Task: estimate the DFT (PBEsol) result for V4Ni3Co (space group No. 123).
Answer: crystallographic density D_x 7.830 g/cm^3, nearest-neighbor distance averaged over all atoms 2.474 Å, lattice parameter a 3.058 Å, lattice parameter c 9.949 Å and avg. 1NN shell distance (Ni site) 2.620 Å

Task: estimate the MGGAC result for FeSnAl (space group No. 107).
Answer: net spin moment 0.33 μ_B/atom

Q: What does DFT (PBEsol) give for NbFe2 (space group No. 227) (spin-polarized, FM)?
A: The net spin moment is 0.54 μ_B/atom.

Task: estimate the MS2 result for InSeI (space group P3m1).
Answer: hole eff. mass (directional harmonic avg.) 0.609 mₑ

Q: What does PBEsol+D3(BJ) give for Li2GeTe3 (space group Cm) (Cm order) (remark: doubtful: it includes the strain energy of another functional's geometry)?
A: The ΔE vs. Imm2 order is -3.599 meV/atom.

Q: What does SevenNet-0 (machine-learned potential) give for Pd3Co2AgIn2 (space group No. 160)?
A: The single-crystal elastic constant C11 is 156.0 GPa, the single-crystal elastic constant C12 is 127.3 GPa, the single-crystal elastic constant C13 is 114.3 GPa, the single-crystal elastic constant C33 is 150.6 GPa and the single-crystal elastic constant C44 is -4.14 GPa.

Q: What does r²SCAN+D3(BJ) give for arsenic monoselenide (space group No. 14) (-2% [010] uniaxial strain)?
A: The longest As–X distance (X = first-shell neighbor) is 2.584 Å.

Task: estimate the Stillinger-Weber (force field) result for Cd3Zn2SSe4 (space group R3m).
Answer: lowest zone-center optical phonon frequency (negative if imaginary) 42.01 cm⁻¹

Task: estimate the r2SCAN meta-GGA result for RbIrS2 (space group No. 164).
Answer: Debye temperature derived from elastic moduli 302.5 K

Q: What does r²SCANh give for Ca2MnSbO6 (space group No. 12) (remark: not the ground state)?
A: The calculated energy gap is 2.03 eV.

Q: What does DFT-LDA give for Ti2SnSSe5 (space group No. 8)?
A: The density of states N(E) averaged over approximately E_F ± 0.2 eV is 0.366 states/eV per atom.

Task: estimate the r2SCAN meta-GGA result for MnFe5Pt6 (space group Cmmm) (on the lattice of MnFe5Ni6).
Answer: net spin moment 1.63 μ_B/atom